Computed values

| formula | space group | case | theory | remark | result |
|---|---|---|---|---|---|
| amorphous InZnO_x (In/Zn = 1/5) | - | O atom (bonded to 1 In and 3 Zn; 2.94 Å from the defect) at interstitial H (charge -1; as H on metal; nearest metals Zn at 1.7 Å, In at 1.9 Å, Zn at 2.7 Å, Zn at 2.8 Å and Zn at 3.0 Å) | r2SCAN | such values missed their lab check; a learned potential made the glass; usually not the lowest form at this charge; includes a lasting rearrangement of the glass; the sign means little, as η is near 1 | ¹⁷O QCC (C_Q) 1.61 MHz; EFG asymmetry parameter η 0.90 |
| SiC | P63mc | As on Si's site at the Si core of the basal 90° Shockley partial, 4H polytype, Burgers vector 1/3⟨1-100⟩, line along ⟨11-20⟩, glide plane (0001), core structure: glide set, with the single-period reconstruction, one defect per 12.3 Å of line | r2SCAN | - | d_min(As–X) in bulk, X = any neighboring atom, charge state +1 1.92 angstrom; Löwdin partial charge of As in the bulk for the +1 charge state 1.20 e |
| reaction Ni(CH2CHCH2)(Cp)* → Ni(CH2CHCH)(Cp)* + H* on Ni/Si-terminated NiSi(111) precovered with 3.5 CH3 per nm² | - | in-plane cell area 1.16 nm² | RPBE//rev-vdW-DF2 | the layer rearranges into a higher form than its reference, and a lower one may exist; DFT didn't follow the whole path; it binds differently on the clean surface | transition-state destabilization relative to the clean surface, both energies referenced to the gas (positive = less stable) 0.77 eV |
| non-crystalline InGaZnO₄ formed by cooling at 3 kelvin per picosecond | - | O atom (of a hydroxyl; neighbours Ga at 1.88 Å (which has 4 O), In at 2.18 Å (6 O); H at 0.997 Å; 1.0 Å from the defect) at interstitial H (charge +1; as a hydroxyl; nearest metals Ga at 2.3 Å, In at 2.5 Å, In at 2.8 Å, In at 3.1 Å and Zn at 3.2 Å), broadened by 1 eV, energy scale aligned to the experimental peak of ZnO | r2SCAN with half a core hole | such values missed their lab check; a learned potential made the glass | O K-edge XANES onset energy at σ = 0.25 Mb 533.31 eV; intensity-weighted mean energy of the O K-edge absorption (528–548 eV) 540.25 eV; O K-edge XAS peak position (1st of 2 peaks) 534.8 eV; position of the 2nd of 2 oxygen K-edge absorption peaks 540.8 eV |
| Ni(CH3CH(CH2)CH3)(tmeda)Cl adsorbed on Al-terminated NiAl(100) | - | tmeda: tetramethylethylenediamine | rev-vdW-DF2 | some starts fell apart, so it may be short-lived | Bader charge on the adsorbate (net) -1.34 e; change in work function due to adsorption of one adsorbate per 1.49 nm² -1.16 eV; upper end of the adsorbate's harmonic vibrational spectrum 3142 cm⁻¹ |
| Nb-site Si in amorphous NbN | - | mean across local environments, one per site | r2SCAN | not checked against measurements; a learned potential made the glass; some hops end in hardly any well; sites were chosen for an easy hop of the host's atom | migration barrier into a neighboring Nb vacancy 1.27 eV |
| OH-covered monoclinic HfO₂(1̄11) (2.3 terminal OH nm⁻², 2.3 bridging OH nm⁻²) | - | band of the O-H stretch of hydrogen-bonded OH bonded to two Hf (3 modes per cell) at the reacting site before the step O-H* + TaCl5 → O-TaCl4* + HCl, in-plane cell area of 1.3 nm² | PBEsol | - | bond length averaged over the stretching bonds 1.030 angstrom |
| diamond-cubic germanium | - | Au_Ge, at the measured lattice, charge -2, spin 1/2, about Cs symmetry, nucleus: Au with 4 Ge at 2.42 to 2.45 Å, part of the defect, 2.45 Å from the atom with the most spin | r2SCAN on HSE06 geometries | transition-metal guests' couplings missed their lab check; sensitive to the k-mesh; rough, as it's sensitive to the k-mesh; the orbital term is left out, and may be large | isotropic HFCC of gold-197 -21.2 MHz; axial hyperfine constant b of the ¹⁹⁷Au nucleus (where A∥ = a + 2b) 14.1 MHz |
| titanium(IV) oxide | I4₁/amd | anatase structure, uniaxial tension along [110], all other stress components relaxed | r2SCAN | - | bond distance r_Ti–O (bond with the largest elongation, ε_tensile = 0%) 1.933 angstrom; bond distance r_Ti–O (bond with the largest elongation, ε_tensile = 1%) 1.937 angstrom; bond distance r_Ti–O (bond with the largest elongation, ε_tensile = 2.5%) 1.943 angstrom; bond distance r_Ti–O (bond with the largest elongation, ε_tensile = 5%) 1.956 angstrom |
| a free-standing (111) film of 10 cation layers cut from polar orthorhombic (Pca21) Hf0.5Zr0.5O2 | - | polar axis c, Hf and Zr in alternate planes, with 1 × (F⁻ added on the positive face and O replaced by F on the negative face) per 45 Å² cell | r2SCAN+rVV10 | not checked against measurements | average bond length of F with 1 cation neighbor at the face on the positive end of the polarization 1.98 angstrom; average Bader charge of F with 1 cation neighbour(s) at the positive polar face -0.75 e; mean M–(μ_2-O) bond distance on the face with positive bound charge 2.00 angstrom; mean Bader charge q_B of μ_2-O at the surface on the positive side of the polarization -1.24 e; mean M–(μ_3-O) bond distance on the face with positive bound charge 2.17 angstrom; mean Bader charge q_B of μ_3-O at the surface on the positive side of the polarization -1.33 e |
| hydrogen-terminated InN(0001̄) surface | - | reaction CH3(g) + H* → CH4(g) (abstraction by a radical) at a surface N atom, θ_H = 0.75 ML, cell area 1.30 nm² | r2SCAN+rVV10 | - | Bader net atomic charge on the reacting N atom, transition state -1.28 e; Bader net atomic charge on the reacting H atom, transition state 0.26 e; Bader net atomic charge on the reacting C atom, transition state -0.13 e |
| SiMe3(NHSiMe3) adsorbed on Si0.5Ge0.5(100), with OH on each dimer's Si and H on its Ge, on alternate sides of the row | - | non-dissociative adsorption, θ = 0.82 nm⁻² | ωB97M-V//r2SCAN+rVV10 | not checked against measurements; one random arrangement of the alloy | E_ad (negative values indicate attraction to the surface) -0.83 eV |
| Br-substituted hydroxylated hexagonal La₂O₃(0001) (rearranged OH termination, 10.0 OH replaced per nm²) | - | surface area of 1.20 nm² per cell | r2SCAN+rVV10 | a rebuilt layer, which a real surface needn't reach; from a provisional projection | mean Br-La ICOHP for added Br bonded to 3 La -1.91 eV; average covalent bond order ICOBI between Br and La for newly added Br bonded to 3 La 0.32 |
| amorphous InZnO_x (In/Zn = 5/1) | - | O atom (bonded to 4 In; 1.95 Å from the defect) at interstitial H (charge +1; as a hydroxyl; nearest metals In at 2.6 Å, In at 2.8 Å, In at 2.9 Å, In at 2.9 Å and In at 3.1 Å) | LAK on r2SCAN geometries | such values missed their lab check; a learned potential made the glass | ¹⁷O QCC (C_Q) 1.66 MHz |
| otherwise unpassivated GaP(110) surface | - | reaction In(CH3)2* → InCH3* + CH3* (decomposition of an adsorbed fragment; the group's CH3 moves to a surface Ga atom that is three or more bonds from its site, and its In atom bonds to a surface Ga atom that is three or more bonds from its site) at two bonded surface atoms (Ga-CH3 and P-In(CH3)2), A = 1.25 nm² per surface cell | transition-state theory on HSE06-D3(BJ)//r2SCAN+rVV10 | r2SCAN+rVV10 missed its lab check on barriers | lg(k/s⁻¹) at 400 °C 8.1; lg(k/s⁻¹) at 550 °C 8.8; lg(k/s⁻¹) at 700 °C 9.3 |
| Cl adsorbed on clean InP(110), coverage 4.1 nm⁻² | - | reaction 1/2 Cl2(g) → Cl(surface), surface area of 1.47 nm² per cell | RPBE//r2SCAN+rVV10 | r2SCAN+rVV10 missed its lab check on metals; a rebuilt layer, which a real surface needn't reach | mean ΔE_rxn from 2.7 nm⁻² up to this coverage -1.53 eV |
| gaseous Sn(SH)2 | - | name: bis(sulfanyl)tin | binary-encounter-Bethe (BEB) theory on G0W0 levels//ωB97X-D3(BJ) | this method missed its lab check | maximum total electron ionization cross section σ_max 13.5 Å² |
| wurtzite aluminium nitride | - | Si_Al-Vac_N complex, charge -1, spin 1/2, about Cs symmetry, nucleus: Al with 4 N at 1.86 to 1.90 Å, 5.24 Å from the atom with the most spin, mean of 2 alike | r2SCAN on HSE06 geometries | the isotropic part lacks core polarization | isotropic ²⁷Al HFCC 29.9 MHz; axial part b of the aluminum-27 hyperfine interaction (A∥ = A_iso + 2b) 1.80 MHz |
| Hf₀.₅Zr₀.₅O₂, polar orthorhombic phase (Pca21) | - | (011)-oriented film at -1% epitaxial strain, biaxial, one Hf₁₆Zr₁₆O₆₄ special quasirandom structure, uniform switching in which polar layers become spacers and vice versa | r2SCAN+rVV10 | this method missed its lab check; real films switch at far lower fields | E_c (intrinsic, max. path slope, forward) 14.2 MV/cm; intrinsic coercive field for backward switching, from the steepest slope of the energy path 14.3 MV/cm |
| amorphous phase of In-Ga-Zn-O with 2:1:3 cation stoichiometry | - | O atom (bonded to 1 In, 1 Ga and 1 Zn; to 2 In, 1 Ga and 1 Zn without the defect; 2.51 Å from the defect) at an O vacancy (charge +2; the missing O was bonded to 1 Ga and 3 Zn; nearest metals Zn at 2.2 Å, Ga at 2.2 Å, Zn at 2.2 Å, Zn at 2.6 Å and Ga at 3.2 Å) | r2SCAN | such values missed their lab check; a learned potential made the glass; includes a lasting rearrangement of the glass | ¹⁷O QCC (C_Q) -3.12 MHz; EFG asymmetry parameter η 0.86 |
| amorphous TiSi2O6 | - | reaction Ti-O + NH3 → Ti-NH2 + H-O of one molecule with one Ti-O bond, at one 2.18 Å bond picked for a low product, with the attacked Ti bonded to 6 O, and the leaving O to 3 Ti at angles of 92° and 98° to the bond | r2SCAN+rVV10 | barely checked against measurements; a learned potential made the glass; other bonds change too; probably about 0.2 eV too low, to judge by coupled cluster on molecules; the search is unsure in glasses with a metal; includes the molecule's move from another atom, where it may react more easily | activation barrier ΔE‡ referenced to the molecule's most stable precursor state at the bond 1.15 eV |
| hydroxylated α-Al₂O₃(0001) surface (15.3 bridging OH nm⁻²) | - | reaction O-H* + O-Hf(NEtMe)3* → (O)2Hf(NEtMe)2* + HNEtMe (later ligand exchange; following O-H* + Hf(NEtMe)4 → O-Hf(NEtMe)3* + HNEtMe; the grafted Hf is bonded to one O and two OH of the surface), A = 1.37 nm² per surface cell | ωB97M-V//r2SCAN+rVV10 | r2SCAN+rVV10 missed its lab check on barriers; the path ends above the lowest product, and the step's own rise may be far lower | maximum uphill energy along the full pathway through desorption, from any state to any later one 1.08 eV |
| amorphous GaZnO_x (Ga/Zn = 5/1) | - | O atom (bonded to 3 Ga; 2.97 Å from the defect) at an O vacancy holding one H (charge +1; as H on metal; the missing O was bonded to 3 Ga; nearest metals Ga at 1.9 Å, Ga at 2.0 Å, Ga at 2.3 Å, Ga at 3.4 Å and Ga at 3.4 Å) | r2SCAN | not checked against measurements; a learned potential made the glass; without the cell's charged background, about 0.2 eV higher per unit of positive charge; with the core hole its sign may differ | O 1s binding energy shift without final-state effects, relative to the O average in the defect-free film 0.14 eV; initial-state O 1s core-level binding energy shift relative to the same atom in the defect-free structure -0.11 eV |
| CH₃CH(CH₃)CH₃* → CH₃CH(CH₂)CH₃* + H* on the Al-terminated D0₂₃ ZrAl₃(110) surface | - | - | rev-vdW-DF2 | not checked against measurements | ΔE_r (each adsorbed species calculated separately) 0.19 eV |
| Ni at the [001] Σ13 (510) symmetric tilt grain boundary in fcc Cu | - | one solute per 0.98 nm² of boundary area | RPBE | the same calculation in r2SCAN missed its lab check | impurity segregation energy from substitutional solution in bulk copper, energetically most favourable site (negative if bound) 0.00 eV |
| ligand-exchange reaction (cod)Pt(CH₃)₂ + Zn(C₂H₅)₂ → (cod)Pt(C₂H₅)(CH₃) + Zn(C₂H₅)(CH₃) in the gas phase | - | cod: 1,5-cyclooctadiene | ωB97X-D3(BJ) | - | ΔS_r(T = 298 K, P = 1 bar) 0.6 J/(mol K); zero-point energy correction to the reaction enthalpy -0.2 kJ mol⁻¹ |
| F_1 on Mo(100) | - | - | r2SCAN+rVV10 | not checked against measurements; the slab's magnetism may be an artefact | adsorption energy relative to the free atom (negative = bound) -5.530 eV |
| CH₃CH₂OH(ads) → CH₂CH₂OH(ads) + H(ads) on Ru(0001) at a CH₂CHCH₂ precoverage of 2.9 nm⁻² | - | in-plane cell area 1.02 nm² | RPBE//rev-vdW-DF2 | any barrier to entering the layer is left out | apparent activation barrier, referenced to the gas-phase reactant 1.66 eV |
| monoclinic zirconium(IV) oxide | P2₁/c | N_O-Nb_Zr complex, most stable geometry for each charge state | r2SCAN | not checked against measurements | lowest principal elastic dipole moment at charge 0 (positive sign: defect expands the lattice) -5.7 eV; intermediate principal elastic dipole component, charge 0 (sign convention: positive = expansive) -3.2 eV; largest principal value of the elastic dipole tensor in charge state 0 (positive for lattice expansion) -1.6 eV |
| vapor-phase elimination of atomic Cl from TiCl₃(NSi₂H₆) to give TiCl₂(NSi₂H₆) | - | - | CCSD(T)//ωB97X-D3(BJ) | not checked against measurements; some of this molecule's thresholds have a large triples correction | bond dissociation energy (BDE) at 0 K 4.20 eV |
| amorphous phase of In-Ga-Zn-O with 3:1:1 cation stoichiometry | - | O atom (bonded to 3 In; 2.77 Å from the defect) at interstitial H (charge +1; as a hydroxyl; nearest metals In at 2.3 Å, In at 2.6 Å, In at 2.7 Å, In at 2.9 Å and In at 3.3 Å) | r2SCAN | not checked against measurements; a learned potential made the glass; includes a lasting rearrangement of the glass; without the cell's charged background, about 0.2 eV higher per unit of positive charge; with the core hole its sign may differ | O 1s binding energy shift without final-state effects, relative to the O average in the defect-free film -0.94 eV; initial-state O 1s core-level binding energy shift relative to the same atom in the defect-free structure -0.35 eV |
| non-crystalline La₂Hf₂O₇ | - | reaction Hf-O + NH3 → Hf-NH2 + H-O of one molecule with one Hf-O bond, for a representative 2.02 Å bond between the Hf under attack (bound to 6 O) and the leaving-group O (bound to 2 Hf and 1 La, at 104° and 138° to the bond) | PBE0-D3(BJ) on r2SCAN+rVV10 geometries | not checked against measurements; a learned potential made the glass; other bonds change too; the search is unsure in glasses with a metal | energy of the pre-reaction complex relative to the gas-phase molecule and the bare glass 0.95 eV |